Computed values

1. CdHgS3Zn [P3m1, no. 156], Ag_Cd defect (site 2 of 2), 16.7% Ag: DFT-PBEsol (remark: doubtful) net spin magnetic moment per cell 0.001 μB, largest atomic spin magnetic moment 0.000 μB